Crystal & Space group & Case & Method & Remark & Result \\
\hline
GaBr2 & C2/m & at 3 GPa & rev-vdW-DF2 & - & lowest photon energy hν with α ≥ 10 μm⁻¹ 2.700 eV; reflectance R at λ = 589 nm 20.82 %; 589 nm refractive index 2.678; optical constant k at λ = 589 nm 0.022; 193 nm refractive index 2.058; optical constant k at λ = 193 nm 1.374 \\
IrCu3Al6 & P3m1 & - & r²SCAN & - & density of states within about 0.2 eV of the Fermi energy 0.163 states/eV per atom \\
Y3Lu3Al2N & Fmm2 & - & PET-MAD-S 1.6 (machine-learned potential) & without LO-TO splitting & maximum zone-center phonon frequency (no LO-TO splitting) 446 cm-1 \\
Ba2Pt3CuSn4 & P-4m2 & - & HSEsol & - & density of states within about 0.2 eV of the Fermi energy 0.410 states/eV per atom \\
NdNi4Cu & Cmmm & +1.5% biaxial strain in the (001) plane & PBEsol & - & V/N 13.7 Å^3/atom \\
TaPt & Pm-3m & - & OFR2 & - & V/N 16.6 Å^3/atom \\
MgCd6S7 & R3m & - & PET-OMAD-S (machine-learned potential) & - & wavenumber of the lowest-lying optical phonon at the Brillouin zone centre (negative if imaginary) 22.49 cm-1 \\
Pb8Se5STe2 & F222 & - & PET-MAD-S 1.6 (machine-learned potential) & - & V/N 30.7 Å^3/atom \\
Nb4GaC3 & P63/mmc & -0.8% biaxial strain in the (0001) plane & r²SCAN & - & V/N 12.8 Å^3/atom \\
ScZr2As & Cmcm & - & MACE-MPA-0 (machine-learned potential) & - & V/N 21.0 Å^3/atom \\
ZrSn2S3Se3 & Cm & - & r2SCAN+D3(BJ) & - & V/N 24.7 Å^3/atom \\
Ti4CrNi3 & P4/mmm & - & AM05 & doubtful: it includes the strain energy of another functional's geometry & enthalpy of formation -0.28 eV atom⁻¹ \\
Hf6C & P-31m & - & PBEsol & - & second-order elastic constant C33 221.9 GPa; second-order elastic constant C44 68.54 GPa; Poisson's ratio νH in the Hill approximation 0.262; longitudinal sound speed in the polycrystalline material 4.093 km s⁻¹; polycrystalline shear wave velocity 2.325 km s⁻¹; Debye temperature derived from elastic moduli 285.7 K \\
CaMgCu2As2 & P-3m1 & - & MACE-MPA-0 (machine-learned potential) & - & second-order elastic constant C44 20.75 GPa; Poisson's ratio νH in the Hill approximation 0.322; longitudinal sound speed in the polycrystalline material 4.259 km s⁻¹; polycrystalline shear wave velocity 2.182 km s⁻¹; Debye temperature derived from elastic moduli 275.1 K \\
ScGeBiTe4 & - & isolated sheet, +1.5% biaxial strain in its plane & HSE06 & - & calculated lowest direct bandgap 1.212 eV; harmonic average of the effective mass of holes over crystal directions 0.505 m_e; strain energy 3.283 meV per atom; mean in-plane 2D stress (positive = tensile) 1.594 N/m \\
MgHfCu4 & F-43m & - & LAK & doubtful: it includes the strain energy of another functional's geometry & enthalpy of formation -0.10 eV atom⁻¹ \\